r²SCAN+rVV10 run on CrVO2F6 [Cm] finished: calculated density = 3.08 g/cm³, signed distance to the hull of all other phases (positive above) = 73 meV per atom, atomisation energy per atom = 4.57 eV/atom
r2SCAN run on monoclinic F7HfLa [P2_1/c] finished: calculated minimum vertical gap between the valence and conduction bands = 7.43 eV
PBEsol run on Ni2Sn [P63/mmc], (10-12) surface, no spin finished: work function φ = 4.43 eV
r²SCAN+rVV10 run on orthorhombic TaW [Cmmm] finished: compression modulus = 262 GPa
r²SCAN+rVV10 run on Ba4SnAs4 [P42/nmc] finished: compression modulus = 40 GPa
r²SCAN+rVV10 run on trigonal CSSeTa2 [P3m1] finished: calculated density = 9.77 g/cm³, signed distance to the hull of all other phases (positive above) = -9 meV per atom, atomisation energy per atom = 7.05 eV/atom, electronic DOS g(E_F) = 0.02 per eV per atom
HSE06 run on Cu3Mg2AsO6 [C2/m] finished: calculated energy band gap = 2.45 eV
r2SCAN run on MnScHf2N4 [P4/mmm] finished: calculated density = 9.51 g/cm³, signed distance to the hull of all other phases (positive above) = 9 meV per atom, atomisation energy per atom = 6.61 eV/atom, electronic DOS g(E_F) = 0.23 per eV per atom
r2SCAN run on monoclinic Ca2Sb6Th3Y [C2/m] finished: calculated density = 6.86 g/cm³, signed distance to the hull of all other phases (positive above) = 2 meV per atom, atomisation energy per atom = 4.69 eV/atom, electronic DOS g(E_F) = 0.24 per eV per atom
r2SCAN run on hexagonal Sn2Zr(11-21) slab [P6_222] finished: work function φ = 4.07 eV
r2SCAN run on trigonal Mg2NTi2 [P-3m1] finished: magnetic moment = 0.00 Bohr magnetons per atom
r2SCAN run on tetragonal CMn2(001) slab [I4_1/amd] finished: E_surf = 1.49 J/m2
r2SCAN run on tetragonal Mo5N29Ti25 [P4/m] finished: heat of formation = -1.69 eV/atom
r2SCAN run on double perovskite Ba2NaO6Os finished: calculated density = 6.84 g/cm³, signed distance to the hull of all other phases (positive above) = -81 meV per atom, atomisation energy per atom = 5.22 eV/atom
r2SCAN run on monoclinic CuNa2PtSn2 [P2_1/c] finished: modulus of rigidity = 21 GPa, E = 57 GPa
r2SCAN run on trigonal CSc2 [P-3m1] finished: calculated density = 3.13 g/cm³, signed distance to the hull of all other phases (positive above) = 26 meV per atom, atomisation energy per atom = 5.78 eV/atom, electronic DOS g(E_F) = 0.45 per eV per atom